{"formula": "trigonal Co2NiCu3", "sg": "No. 164", "xc": "EAM (force field)", "bulk elastic modulus [GPa]": 146}
{"formula": "tetragonal ordered Cd0.5Hg0.5S", "sg": "No. 123", "case": "on the lattice of MgHgS2", "xc": "PET-MAD-S 1.6 (machine-learned potential)", "bulk elastic modulus [GPa]": 92}
{"formula": "hexagonal WSi2", "sg": "No. 180", "experimental value": "WSi2 (I4/mmm): bulk modulus 222 GPa", "xc": "r²SCAN", "bulk elastic modulus [GPa]": 238}
{"formula": "wurtzite BP", "experimental value": "BP (F-43m): bulk modulus 173 GPa", "xc": "PBE+D4", "bulk elastic modulus [GPa]": 170}